Computed values

Task: estimate the r²SCAN+rVV10 result for a surface Si atom (bonded to 3 Si, and to C of the adsorbate; 0.3 Å below the adsorbate-free surface's top heavy atom) beside reacted AlMe2(OiPr) (split into C4H10AlO (on Si) and CH3 (on Si)) on p(2×2) asymmetric-dimer reconstruction of clean Si(100) (0.85 nm⁻² coverage) (remark: other products may be lower).
Answer: min. Si-Si bond distance 2.36 angstrom, max. Si-Si bond distance 2.41 angstrom and Si–C(ads) bond length 1.89 angstrom